{"compound": "Ba2SrCaPt", "space_group": "P4/mmm, tetragonal", "method": "DFT-r2SCAN", "volume-normalised absorption cross-section of a small spherical particle in water over 400–700 nm [μm²/μm³]": 45, "volume-normalised absorption cross-section of a small spherical particle in water over 700–1350 nm [μm²/μm³]": 7.7}
{"compound": "La2NiPt3Ge4", "space_group": "P-4m2, tetragonal", "method": "DFT-r2SCAN", "volume-normalised absorption cross-section of a small spherical particle in water over 400–700 nm [μm²/μm³]": 21, "volume-normalised absorption cross-section of a small spherical particle in water over 700–1350 nm [μm²/μm³]": 6.8}
{"compound": "Sr4AgZn3", "space_group": "Pmm2, orthorhombic", "method": "DFT-r2SCAN", "volume-normalised absorption cross-section of a small spherical particle in water over 400–700 nm [μm²/μm³]": 47, "volume-normalised absorption cross-section of a small spherical particle in water over 700–1350 nm [μm²/μm³]": 5.3}
{"compound": "WC-type ZrS", "space_group": "P-6m2", "method": "DFT-r2SCAN", "volume-normalised absorption cross-section of a small spherical particle in water over 400–700 nm [μm²/μm³]": 13, "volume-normalised absorption cross-section of a small spherical particle in water over 700–1350 nm [μm²/μm³]": 2.9}
{"compound": "Ti2S3", "space_group": "R-3", "method": "DFT-r2SCAN", "volume-normalised absorption cross-section of a small spherical particle in water over 400–700 nm [μm²/μm³]": 17, "volume-normalised absorption cross-section of a small spherical particle in water over 700–1350 nm [μm²/μm³]": 11}
{"compound": "Pd6SnTe2", "space_group": "I4mm, tetragonal", "method": "DFT-r2SCAN", "volume-normalised absorption cross-section of a small spherical particle in water over 400–700 nm [μm²/μm³]": 23, "volume-normalised absorption cross-section of a small spherical particle in water over 700–1350 nm [μm²/μm³]": 4.2}
{"compound": "Pd3Al2", "space_group": "I4/mmm, tetragonal", "method": "DFT-r2SCAN", "volume-normalised absorption cross-section of a small spherical particle in water over 400–700 nm [μm²/μm³]": 35, "volume-normalised absorption cross-section of a small spherical particle in water over 700–1350 nm [μm²/μm³]": 3.0}
{"compound": "Pd3Pt2", "space_group": "I4/mmm, tetragonal", "method": "DFT-r2SCAN", "volume-normalised absorption cross-section of a small spherical particle in water over 400–700 nm [μm²/μm³]": 12, "volume-normalised absorption cross-section of a small spherical particle in water over 700–1350 nm [μm²/μm³]": 2.3}
{"compound": "Pb6Se5", "space_group": "C2/m", "method": "r2SCAN+rVV10", "volume-normalised absorption cross-section of a small spherical particle in water over 400–700 nm [μm²/μm³]": 7.9, "volume-normalised absorption cross-section of a small spherical particle in water over 700–1350 nm [μm²/μm³]": 5.1}
{"compound": "CuAu3Ga2", "space_group": "Pmmn, orthorhombic", "method": "DFT-r2SCAN", "volume-normalised absorption cross-section of a small spherical particle in water over 400–700 nm [μm²/μm³]": 15, "volume-normalised absorption cross-section of a small spherical particle in water over 700–1350 nm [μm²/μm³]": 2.8}
{"compound": "Zr4IrZn", "space_group": "I422", "method": "DFT-r2SCAN", "volume-normalised absorption cross-section of a small spherical particle in water over 400–700 nm [μm²/μm³]": 16, "volume-normalised absorption cross-section of a small spherical particle in water over 700–1350 nm [μm²/μm³]": 4.3}
{"compound": "Ge2AsTe3", "space_group": "Immm, orthorhombic", "method": "r2SCAN+rVV10", "volume-normalised absorption cross-section of a small spherical particle in water over 400–700 nm [μm²/μm³]": 5.4, "volume-normalised absorption cross-section of a small spherical particle in water over 700–1350 nm [μm²/μm³]": 1.3}
{"compound": "Ti3Te4Se2", "space_group": "P3m1, trigonal", "method": "r2SCAN+rVV10", "volume-normalised absorption cross-section of a small spherical particle in water over 400–700 nm [μm²/μm³]": 14, "volume-normalised absorption cross-section of a small spherical particle in water over 700–1350 nm [μm²/μm³]": 6.4}
{"compound": "Hf3Ir2AuAl3", "space_group": "P-62m, hexagonal", "method": "DFT-r2SCAN", "volume-normalised absorption cross-section of a small spherical particle in water over 400–700 nm [μm²/μm³]": 12, "volume-normalised absorption cross-section of a small spherical particle in water over 700–1350 nm [μm²/μm³]": 3.7}
{"compound": "SrAu2Al2", "space_group": "P4/nmm, tetragonal", "method": "DFT-r2SCAN", "volume-normalised absorption cross-section of a small spherical particle in water over 400–700 nm [μm²/μm³]": 25, "volume-normalised absorption cross-section of a small spherical particle in water over 700–1350 nm [μm²/μm³]": 4.2}
{"compound": "La2MgNi4Si3", "space_group": "P-4m2, tetragonal", "method": "DFT-r2SCAN", "volume-normalised absorption cross-section of a small spherical particle in water over 400–700 nm [μm²/μm³]": 20, "volume-normalised absorption cross-section of a small spherical particle in water over 700–1350 nm [μm²/μm³]": 7.2}